crystal; symmetry; system; theory; remark; result
alpha-Al2O3; R-3c; interstitial Ir, charge 0, spin 1/2, about C1 symmetry; PBEsol on HSE06 geometries; this charge is never the stable one; "sum of Al atomic spin populations 0.00 electrons; sum of Ir atomic spin populations 0.69 electrons; sum of O atomic spin populations 0.30 electrons"
Pt thermal ALD on the Pt(111) surface with Pt(acac)2 as the precursor and H₂O as the co-reactant; -; doses: 10 Pa for 2 s then 100 Pa for 10 s, with 5 s purges, acac: acetylacetonate; a mean-field microkinetic model on r2SCAN+rVV10//rev-vdW-DF2 (worse than guessing on published processes); "this model missed its lab check; the model has no sink for the precursor's carbon, so any that stays limits growth; self-limited growth, with solid C favoured"; net per-cycle Pt growth at 300 °C 1.5 atoms/nm²
aqueous-phase reaction of HF with SiF₃-SiH(SiH₃)₂ (Si cluster model) that breaks the Si-Si bond; -; 3 added explicit waters, c(etchant) = 1 mol/L, along the associative path; PBE0-D3(BJ)/SMD//B3LYP-D4; this method missed its lab check; "G_rel of the reactant complex (RC) at 25 °C, with the infinitely separated reactants set to zero 24.7 kJ/mol; activation free energy ΔG‡ from the isolated reactants to TS1 at 25 °C (H transfer with formation of the Si-F bond) 33.2 kJ/mol; ΔG for forming the first intermediate, an adduct, from the separate reactants at 25 °C 3.6 kJ/mol; Gibbs free energy ΔG at 25 °C of the second transition state, in which the Si–Si bond breaks, referenced to infinitely separated reactants 86.5 kJ/mol; Gibbs free energy change at 25 °C from the separated reactants to the second intermediate, with the bond broken and a new group bonded to the central atom 79.4 kJ/mol; Gibbs free energy of the product complex relative to the separated reactants at 25 °C -68.1 kJ/mol"
SiC; P63mc; cleavage on the (11-20) plane, 4H polytype, cut between atomic planes 1.54 Å apart, with Si and C outermost on both sides; r2SCAN+rVV10 on r2SCAN geometries; not checked against measurements; "relaxed work of separation W_sep in the 1×1 surface cell (both surfaces combined) 6.56 J/m2; unrelaxed work of separation (both surfaces combined) 8.10 J/m2; maximum traction under rigid separation (estimated at the r2SCAN peak-traction opening) 58.8 GPa"
perovskite BaTiO₃:Na,Nb (4 Na_Ba + 4 Nb_Ti per 8 f.u.); -; unstressed Cc phase, one quasi-random configuration, a ≤ b ≤ c in the pseudocubic frame; GGA-PBEsol; not checked against measurements; "a-axis length 3.956 Å; cell length b 3.987 Å; lattice parameter c 3.987 Å; V_cell/Z 62.88 Å^3; average inter-octahedral bond angle at the shared anions 172.3 °; maximum lattice angle deviation from 90° 0.3 °"
wurtzite GaN; -; Sc-Zn pair (Sc_Ga–Zn_Ga), charge 0, spin 1/2, about Cs symmetry, nucleus: Zn with 4 N at 1.97 to 2.22 Å, part of the defect, 2.22 Å from the atom with the most spin; PBEsol on HSE06 geometries; -; "quadrupole coupling constant of ⁶⁷Zn 36.5 MHz; N↑ − N↓ in the atom's Voronoi cell 0.036 electrons"
gas-phase dissociative ionization e⁻ + GeMe(OMe)2 → GeMe(OMe) + OCH3⁺ (rearranged) + 2 e⁻; -; -; CCSD(T)//ωB97X-D3(BJ); not checked against measurements; thermochemical threshold at 0 K 9.34 eV
amorphous GaZnO_x (Ga/Zn = 2/1); -; O atom (bonded to 1 Ga and 3 Zn at 1.89 to 2.12 Å), pristine structure from quench run 3; LAK on r2SCAN geometries; "such values missed their lab check; a learned potential made the glass"; C_Q(¹⁷O) -1.47 MHz
gaseous BCl3(OMe2); -; name: trichloro(dimethyl ether)boron; binary-encounter-Bethe (BEB) theory on G0W0 levels//ωB97X-D3(BJ); not checked against measurements; "⟨σ_ion v⟩ for Maxwellian electrons at kT_e = 2 eV 3.9e-16 m³/s; ⟨σ_ion v⟩ for Maxwellian electrons at kT_e = 3 eV 3.6e-15 m³/s; ⟨σ_ion v⟩ for Maxwellian electrons at kT_e = 5 eV 2.5e-14 m³/s; ⟨σ_ion v⟩ for Maxwellian electrons at kT_e = 10 eV 1.4e-13 m³/s"
reaction SiH₂Cl₂* → SiHCl₂* + H* on Si-terminated NiSi₂(111) precovered with 1.7 PF₃ per nm²; -; 1.15 nm² of surface per periodic cell; harmonic transition-state theory on RPBE//rev-vdW-DF2; "an adsorbed state may be short-lived; the reactant is unbound in this method, so this means little"; "log10(k_f/s⁻¹) at 200 °C 6.6; log10(k_f/s⁻¹) at 300 °C 7.6; log10(k_f/s⁻¹) at 400 °C 8.3"
amorphous GaZnO_x (Ga/Zn = 5/1); -; "Ga atom (bonded to 4 O; 3.12 Å from the defect) at an O vacancy with one H 2.9 Å away (charge -1; as H on metal; the missing O was bonded to 3 Ga; the metals nearest to the vacant site are Ga at 1.5 Å, Ga at 1.6 Å, Ga at 2.1 Å, Ga at 3.1 Å and Ga at 3.5 Å)"; r²SCAN; "such values missed their lab check; a learned potential made the glass; metals trap two of the electrons"; "NQCC C_Q for Ga-71 -23.8 MHz; EFG asymmetry parameter η 0.61"
clean Si(001)-(2×1) surface; -; "band of the Ge-H stretch of GeH2 bonded to C and Si (the lower in wavenumber of 2 such; one mode per cell) at the reacting site after the step GeH3CH3(g) → GeH2CH3* + H* (at the two atoms of one dimer (bare Si and bare Si)), cell covering 2.4 square nanometres"; GGA-PBEsol; the product may have lower forms; mean length of the bonds involved in the stretch 1.544 Å
transition state of the gas-phase protolysis Sc(Me-amd)3 + N2H4 → Sc(Me-amd)2(NH2NH) + HMe-amd; -; "singlet path; HMe-amd: N,N'-dimethylacetamidine, Me-amd: N,N'-dimethylacetamidinate"; ωB97X-D3(BJ); -; "H···N separation in the nascent bond 1.30 Å; Mayer bond order between the bond-forming H and N atoms 0.44"
reaction Ru(C6H6)(chd)* → Ru(cyclo[CCHCHCHCHCH])(chd)* + H* on Al-terminated RuAl(100) precovered with 1.9 CH3CH(CH2)CH3 per nm²; -; 1.61 nm² cell, chd: 1,3-cyclohexadiene; harmonic transition-state theory on optB88-vdW//rev-vdW-DF2; "the same calculation in rev-vdW-DF2 missed its lab check on clean surfaces' barriers; the barrier may be too low, as DFT didn't follow the whole path; may be too fast, as any rise to the separated fragments isn't counted"; "log10(k_f/s⁻¹) at 200 °C 8.6; log10(k_f/s⁻¹) at 300 °C 9.3; log10(k_f/s⁻¹) at 400 °C 9.9"
Y₂Si₂O₇ glass; -; reaction Si-O + HF → Si-F + H-O of one molecule with one Si-O bond, scission of a representative 1.64 Å bond, with 4 O around the attacked silicon and 2 Si subtending 134° at the leaving oxygen; r2SCAN+rVV10; "barely checked against measurements; a learned potential made the glass; other bonds change too; probably about 0.2 eV too low, to judge by coupled cluster on molecules; the search is unsure in glasses with a metal; includes the molecule's move from another atom, where it may react more easily; leaves out any barrier to the bond's final parting"; activation energy relative to the molecule's lowest-energy state next to the bond 0.15 eV
zinc blende Si₀.₅Ge₀.₅; -; Ga-H pair (Ga_Si–Hᵢ), ordered compound, not a random alloy, M_tot(q = -1) = 1 μB, M_tot(q = -2) = 0 μB, q = -1 in a local, not global, energy minimum; DD-r2SCAN + one-dimensional multiphonon theory with HSE06 coupling; "one charge is never the lowest (negative U); the pair isn't bound at some charges; depends on the cell's size; from an extrapolated curve; other routes probably dominate; such values missed their lab check badly, and real capture can be far faster"; hole trapping cross-section at room temperature, direct multiphonon mechanism, trap charge -2 before capture 2.6e-18 cm²
amorphous GaZnO_x (Ga/Zn = 1/2); -; "O atom (neighbours Ga at 1.84 Å (which has 3 O), Ga at 1.94 Å (5 O), Zn at 2.12 Å (4 O); 2.99 Å from the defect) at an O vacancy (charge +1; the missing O was bonded to 3 Ga and 1 Zn; nearest metals Ga at 1.7 Å, Ga at 1.9 Å, Ga at 2.3 Å, Zn at 2.4 Å and Ga at 3.1 Å)"; HSE06 on r2SCAN geometries; "not checked against measurements; a learned potential made the glass; this form is never the stable one in HSE06"; "¹⁷O a_iso -23.8 MHz; principal value of A(¹⁷O) with the smallest magnitude -12.6 MHz; principal value of A(¹⁷O) with the second-largest magnitude -13.3 MHz; principal value of A(¹⁷O) with the largest magnitude -45.4 MHz"
gaseous Ru(acac)3; -; name: tris(acetylacetonato)ruthenium; binary-encounter-Bethe (BEB) theory on G0W0 levels//ωB97X-D3(BJ); not checked against measurements; "total electron impact ionisation cross-section at 50 eV 52.8 Å²; total electron impact ionisation cross-section at 70 eV 56.4 Å²; total electron impact ionisation cross-section at 100 eV 55.5 Å²; total electron impact ionisation cross-section at 200 eV 45.0 Å²; total electron impact ionisation cross-section at 500 eV 26.9 Å²; total electron impact ionisation cross-section at 1000 eV 16.4 Å²"
thermal ALD of TiSi2 on Si/Ti-terminated C54-TiSi2(131) (axes a < b < c) from Ti(N(CH3)2)4, then SiH4, then H2; -; doses: 10 Pa for 2 s then 100 Pa for 10 s then 100 Pa for 10 s, with 5 s purges; a mean-field microkinetic model on optB88-vdW//rev-vdW-DF2 (worse than guessing on published processes); "this model missed its lab check; the model has no sink for the precursor's carbon, so any that stays limits growth; saturation is unsure, as dense layers rebuild the surface; no growth of TiSi2, with solid Si3N4 favoured; that may be false, as this functional puts deposition too far uphill; not yet steady"; "net per-cycle Si growth at 300 °C 0.018 atoms/nm²; net per-cycle Ti growth at 300 °C 0.0089 atoms/nm²"
α-cristobalite SiO2(101) with 4.9 single silanols per nm²; -; etch step (*O)3Si(NH2) + HCl(g) → (*O)3SiCl + NH3(g) (HCl replacing NH2), 1.63 nm² cell; HSE06-D3(BJ)//r2SCAN+rVV10 with a CCSD(T) cluster correction; "not checked against measurements; a proton is already shared or passed in the adsorbed state"; energy of adsorption before reaction (negative = favourable) -0.68 eV
sp²-bonded amorphous BN; -; reaction B-N + HCl → B-Cl + H-N of one molecule with one B-N bond, for one 1.44 Å B–N bond chosen for its low-energy transition state, attacked B coordinated by 3 N, leaving N by 3 B, B–N–B angles 106° and 112° to that bond; rev-vdW-DF2 on r2SCAN+rVV10 geometries; "the same calculation in r2SCAN+rVV10 missed its lab check on reaction energies; the glass is a bond-switching model"; energy of the product minus that of the free molecule plus the empty glass -1.23 eV
B₂Hf; P6/mmm; AlB₂-type phase, under pure shear stress on (0001) along [11̄00]; RPBE; -; shear force per unit deformed area at 21% shear strain 37.9 GPa
germanium (111) surface, fully chlorine-terminated with one Cl per top Ge atom, after adsorbing 6.4 Cl per nm²; -; removal of one surface atom as GeCl2(g), simulation cell with a 1.25 nm² cross-section parallel to the surface; HSE06//r2SCAN+rVV10; "not checked against measurements; a rebuilt layer, which a real surface needn't reach; an upper bound"; removal energy at the easiest site found, with any ligands taken from the surface 0.46 eV
Mg on Ga's site with added H near the interface of Al2O3 on GaN(0001); -; 6.2 Å into the GaN from interface 1, the Ga face, (0001), of GaN against Al2O3; r²SCAN; "one site in one model; shallow levels aren't counted"; charge state stable throughout the band gap of GaN 0.00 e
gaseous Hf(CH3NCH2)(N(CH3)2)2Cp; -; -; ωB97X-D3(BJ); -; dipole moment μ 0.84 D
Al(C₂H₅)₃* → Al(C₂H₅)₂* + C₂H₅* on Al-terminated Al₃Ta(110) with 2.9 N(CH₃)₂ nm⁻² preadsorbed; -; 1.4 nm² of surface per periodic cell; harmonic transition-state theory on rev-vdW-DF2; "this method missed its lab check on clean surfaces' barriers; the layer rearranges into a higher form than its reference, and a lower one may exist; any barrier to entering the layer is left out; may be too fast, as any rise to the separated fragments isn't counted"; log₁₀ of the reaction probability per gas-surface collision at 300 °C, without blocking by the layer -3.2
free-standing HfO₂ slab (parent phase: polar orthorhombic Pca21, orientation: (001), cation layers: 6); -; polar axis c, 1×2 cell, with 2 × (OH⁻ added on the positive face and H⁺ added on the negative face), doped with 2 N for O and 1 O vacancy per 52 Å² cell, dopants in the middle layers; r2SCAN on r2SCAN+rVV10 geometries; "not checked against measurements; the doped film is only metastable; includes a rearrangement of a face"; E_sol (NH₃ in, H₂O out) 3.031 eV per N
interstitial O in amorphous In-Ga-Zn oxide (In:Ga:Zn = 3:2:1); -; at a site where it rests at charge 0 as a peroxide ion, with O bonded to In at 2.11 Å, In at 2.34 Å, In at 2.56 Å, and O bonded to In at 2.17 Å, In at 2.26 Å, In at 2.31 Å; HSE06; "a learned potential made the glass; not checked against measurements, and a related check on crystals missed; a single hole may be bound too weakly; one site in one model; includes a lasting rearrangement of the glass"; transition level ε(0/-1) measured down from the CBM 0.72 eV
Ga at the [11̄00](112̄1) STGB in hcp Ru (tilt axis [11̄00], boundary plane (112̄1)); -; substitutional at the most open Ru site, one solute per 0.84 nm²; r²SCAN; this method missed its lab check; segregation energy relative to a substitutional site in bulk Ru (negative = favorable segregation) -0.58 eV
AlH2Cl adsorbed on Al/Cu-terminated η2-CuAl(001) (axes b < c < a); -; -; RPBE//rev-vdW-DF2; the same calculation in rev-vdW-DF2 missed its lab check on binding energies; "harmonic-oscillator adsorption free energy at 10 Pa, 200 °C -0.34 eV; harmonic-oscillator adsorption free energy at 10 Pa, 300 °C -0.08 eV; harmonic-oscillator adsorption free energy at 10 Pa, 400 °C 0.17 eV"
amorphous indium gallium tin oxide (In:Ga:Sn = 4:1:1 in atomic ratio) with interstitial hydrogen; -; mean of O bonded to 1 In and 2 Ga; r²SCAN; "a learned potential made the glass; not checked against measurements"; relative energy with respect to the average oxygen site, charge +1 0.07 eV
near-interface arsenic vacancy at the Al₂O₃/In₀.₅Ga₀.₅As(001) interface with cation termination; -; 7.9 Å into the In0.5Ga0.5As from interface 1, the upper cation-terminated (001) face of In0.5Ga0.5As against Al2O3, at a site bonded to 2 Ga + 2 In, Fermi level at the VBM of In0.5Ga0.5As, against grey As; HSE06; "one site in one model; not checked against measurements"; "ΔH_f (q = +1) 2.20 eV; ΔH_f (q = 0) 2.96 eV; ΔH_f (q = -2) 4.78 eV"